DFT results

With PBEsol on HSE06 geometries, we obtain for an oxygen divacancy (VO–VO) in sinoite (Si$_2$N$_2$O) (charge +1, spin 1/2, about Cs symmetry, nucleus: N with 3 Si at 1.70 to 1.75 Å, 1.7 Å from the atom with the most spin, mean of 2 alike) (remark: this charge is never the stable one) an isotropic ¹⁴N hyperfine coupling a of 16.4 MHz, an axial ¹⁴N hyperfine coupling b (A∥ = a + 2b) of 2.81 MHz, a quadrupole coupling eQVzz/h of ¹⁴N of -2.05 MHz and a net spin on the atom (in its Voronoi cell) of 0.058 electrons. With HSE06, we obtain for Ge on N's site in wurtzite GaN (space group P63mc) (charge +1, spin 1, about C3v symmetry, nucleus: N with 4 Ga at 1.92 to 1.97 Å, 3.24 Å from the atom with the most spin, mean of 6 alike) an isotropic ¹⁴N hyperfine coupling a of 6.33 MHz, an axial ¹⁴N hyperfine coupling b (A∥ = a + 2b) of 2.23 MHz, a quadrupole coupling eQVzz/h of ¹⁴N of 0.38 MHz, a field-gradient asymmetry η of 0.49, a net spin on the atom (in its Voronoi cell) of 0.084 electrons and a net s spin on the atom (in its PAW sphere) of 0.005 electrons. Calculations on the C-vacancy pair (CN–VN) in β-Si$_3$N$_4$ (charge -1, spin 1/2, on the N site with 3 Si at a mean 1.73 Å and the N site with 3 Si at a mean 1.74 Å, about Cs symmetry, nucleus: N with 3 Si at 1.73 to 1.74 Å, 4.16 Å from the atom with the most spin, mean of 2 alike) with r²SCAN on HSE06 geometries (remark: in a test radical the isotropic part was over 25% off the all-electron value) yield an isotropic ¹⁴N hyperfine coupling a of 2.48 MHz and an axial ¹⁴N hyperfine coupling b (A∥ = a + 2b) of 0.21 MHz. With HSE06, we obtain for interstitial B in BN (space group F-43m) (charge +2, spin 1/2, about C3v symmetry, nucleus: N with 5 B at 1.48 to 1.71 Å, 1.48 Å from the atom with the most spin, mean of 3 alike) (remark: this charge is never the stable one) an isotropic ¹⁴N hyperfine coupling a of 6.46 MHz, an axial ¹⁴N hyperfine coupling b (A∥ = a + 2b) of 2.48 MHz, a quadrupole coupling eQVzz/h of ¹⁴N of -1.11 MHz, a field-gradient asymmetry η of 0.52, a net spin on the atom (in its Voronoi cell) of 0.041 electrons and a net s spin on the atom (in its PAW sphere) of 0.002 electrons. Calculations on a Si atom occupying an Al lattice site (SiAl) in wurtzite AlN (charge 0, spin 1/2, about Cs symmetry, nucleus: N with 1 Si at 1.81 Å and 3 Al at 1.90 to 1.92 Å, 1.81 Å from the atom with the most spin) with DD-PBE0 on HSE06 geometries (remark: this charge is never the stable one) yield an isotropic ¹⁴N hyperfine coupling a of 37.2 MHz, an axial ¹⁴N hyperfine coupling b (A∥ = a + 2b) of 1.31 MHz, a quadrupole coupling eQVzz/h of ¹⁴N of 1.01 MHz and a net spin on the atom (in its Voronoi cell) of 0.056 electrons. Calculations on the N-vacancy pair (NO–VAl) in α-Al$_2$O$_3$ (charge -1, spin 1/2, about C1 symmetry, nucleus: N with 1 O at 1.42 Å and 2 Al at 2.00 to 2.01 Å, part of the defect and with the most spin) with r²SCAN on HSE06 geometries (remark: in a test radical the isotropic part was over 25% off the all-electron value) yield an isotropic ¹⁴N hyperfine coupling a of 72.0 MHz and an axial ¹⁴N hyperfine coupling b (A∥ = a + 2b) of 44.2 MHz. Calculations on the N-H pair ($\mathrm{N_{O}}$–$\mathrm{H_{i}}$) in alpha-quartz SiO$_2$ (space group #154) (charge -1, spin 1/2, about C1 symmetry, nucleus: N with 1 H at 1.08 Å and 2 Si at 1.67 Å, part of the defect, 1.08 Å from the atom with the most spin) with HSE06 (remark: this charge is never the stable one) yield an isotropic ¹⁴N hyperfine coupling a of 61.8 MHz, an axial ¹⁴N hyperfine coupling b (A∥ = a + 2b) of 3.70 MHz, a quadrupole coupling eQVzz/h of ¹⁴N of -2.79 MHz, a field-gradient asymmetry η of 0.41, a net spin on the atom (in its Voronoi cell) of 0.083 electrons and a net s spin on the atom (in its PAW sphere) of 0.020 electrons. With PBEsol on HSE06 geometries, we obtain for a N interstitial defect ($\mathrm{N_{i}}$) in wurtzite ZnO (space group #186) (charge +1, spin 1, about Cs symmetry, nucleus: N with 1 O at 1.25 Å and 2 Zn at 2.07 Å, part of the defect and with the most spin) an isotropic ¹⁴N hyperfine coupling a of 12.5 MHz, an axial ¹⁴N hyperfine coupling b (A∥ = a + 2b) of -14.8 MHz, a quadrupole coupling eQVzz/h of ¹⁴N of 2.07 MHz and a net spin on the atom (in its Voronoi cell) of 1.050 electrons.